Calculated properties

MnSnSe$_4$ (C2/m) by hybrid DFT (HSE06) => largest atomic spin magnetic moment 3.808 μB
Sr$_2$SbBr (R$\bar{3}$m), neutral v$_\text{Br}$ defect, 28-atom supercell by DFT (PBEsol) => largest atomic spin magnetic moment 0.016 μB
(010) LiVTiSe$_4$ surface (Cm), 6.9 Å thick layer by HISS => largest atomic spin magnetic moment 1.927 μB
akimotoite (MgSiO3) (R-3), Ir substituting for Mg, 1 in 14 by hybrid DFT (HSE06) (remark: doubtful: differences from other cells or methods may come from unequal k-meshes, smearings or other settings) => largest atomic spin magnetic moment 0.756 μB
Cu$_4$Ga$_3$FeS$_8$ (C2) by hybrid DFT (HSE06) => largest atomic spin magnetic moment 3.833 μB
SrLaZn$_2$Si$_2$, (11-20) film, thickness: approx. 8 Å, indexing: ordered cell, substitution: Gd for outermost La by hybrid DFT (HSE06) => largest atomic spin magnetic moment 7.103 μB
(100) GdCuS$_2$ surface (P2$_1$/c), 12.5 Å thick layer by hybrid DFT (HSE06) => largest atomic spin magnetic moment 7.019 μB
Pt$_2$Ni$_3$Cu$_5$ (P$\bar{6}$m2), Au$_\text{Pt}$ defect, dopant: Au, 25% by hybrid DFT (HSE06) => largest atomic spin magnetic moment 1.221 μB